r2SCAN shifted to the HSE06 gap predicts that monoclinic AuCsF6Rb [Cm] has a calculated absorption threshold measured from the band-gap energy of 0.04 eV, a photon energy hν at the 10 per micron onset of direct absorption of 4.67 eV, an α_dir(589 nm) of 0.00 per μm and a theoretical maximum power conversion efficiency of a 0.5 μm thick solar cell from direct absorption of 4.4 %.
r2SCAN shifted to the HSE06 gap gives orthorhombic P4Rb2SiZn3 [C222] a calculated absorption threshold measured from the band-gap energy of 0.87 eV, a photon energy hν at the 10 per micron onset of direct absorption of 3.04 eV, an α_dir(589 nm) of 0.64 per μm and a theoretical maximum power conversion efficiency of a 0.5 μm thick solar cell from direct absorption of 13.2 %.
r2SCAN+U shifted to the HSE06 gap predicts that rhombohedral Mn2O14Sb3Y3 [R-3m] has a calculated absorption threshold measured from the band-gap energy of 1.01 eV, a photon energy hν at the 10 per micron onset of direct absorption of 5.37 eV, an α_dir(589 nm) of 0.00 per μm and a theoretical maximum power conversion efficiency of a 0.5 μm thick solar cell from direct absorption of 2.4 %.
r2SCAN shifted to the HSE06 gap gives Ag3Ga2AlSe6 [I-4] a calculated absorption threshold measured from the band-gap energy of 0.16 eV, a photon energy hν at the 10 per micron onset of direct absorption of 2.96 eV, an α_dir(589 nm) of 3.4 per μm and a theoretical maximum power conversion efficiency of a 0.5 μm thick solar cell from direct absorption of 24.6 %.